r²SCAN+rVV10 predicts that the (0001) facet of Y₅Ge₃ [P6₃/mcm] has a work function Φ of 2.43 eV.
r2SCAN meta-GGA predicts that the (10-12) facet of Nb₅N₆ [P6₃/mcm] has a work function Φ of 3.35 eV.
Experimentally, WSi2 (I4/mmm) has a work function of 4.62 eV. r²SCAN+rVV10 predicts that the (0001) surface of hexagonal WSi2 [P6222] has a work function Φ of 4.26 eV.
r2SCAN meta-GGA gives the (20-21) facet of SrPt₃Al₂ [P6/mmm] a work function Φ of 3.72 eV.
r2SCAN meta-GGA predicts that the (101) facet of Hf₂CuSi₄ [Cmcm] has a work function Φ of 4.27 eV.
DFT-LDA gives the (10-2) surface of Bi3TeS6 [P21/m] a work function Φ of 4.79 eV.
r²SCAN+rVV10 gives the (31-2) facet of Sc₄Te₄Se [C2/m] a work function Φ of 3.82 eV.
r2SCAN meta-GGA predicts that the (10-11) facet of Ni₃Si₄ [R-3m] (spin polarization neglected) has a work function Φ of 4.86 eV.
r²SCAN+rVV10 gives the (10-10) surface of SrRh3Zn2 [P6/mmm] a work function Φ of 2.67 eV.
r²SCAN+rVV10 gives the (0001) facet of K₂NaAu₄ [R-3m] a work function Φ of 1.83 eV.
RPBE gives the (100) facet of ullmannite-type PdSbS a work function Φ of 4.70 eV.
r2SCAN meta-GGA gives the (011) facet of Ti₃SiN [Cmcm] a work function Φ of 3.73 eV.